Calculated properties

RPBE//r2SCAN+rVV10 run on otherwise clean Si(001)-(2×1) surface, reaction SiH2Cl* → SiH2* + Cl* (decomposition of an adsorbed fragment; the group's Cl moves to a surface Si atom that is three or more bonds from its site, and its Si atom bonds to a surface Si atom that is two bonds from its site) at the two atoms of one dimer (Si-SiH2Cl and Si-Cl), 2.36 nm² cell (remark: r2SCAN+rVV10 missed its lab check on barriers; a state with two lone dangling bonds may have a lower, spin-polarized form; the reference surface relaxed to a lower form) finished: reaction barrier = 0.72 eV, reverse reaction barrier = 0.97 eV